Simulation summary

| Formula | Case | Functional | Remark | ΔE_mix vs. isostructural 2D Nb2SSe3 and 2D Nb2STe3 [meV atom⁻¹] |
|---|---|---|---|---|
| Nb2STeSe2 | 2D form | PET-OMAD-S (machine-learned potential) | - | -4.998 |
| Nb2STe2Se | 2D form | optB86b-vdW | doubtful: it includes the strain energy of another functional's geometry | -11.10 |